DFT-PBEsol predicts that Ge diffusion along the coincidence interface of Rh(111) with O-terminated α-quartz SiO2(0001) (matched at 13:4 surface cells, rotated by 13.9°, SiO2 strained by -1.5% and -1.5%) (remark: the same calculation in r2SCAN missed its lab check; an idealized interface; metastable, as the host can rebuild around the defect) has an energy of the Ge interstitial or interstitialcy above the most stable state of Ge there of 0.71 eV.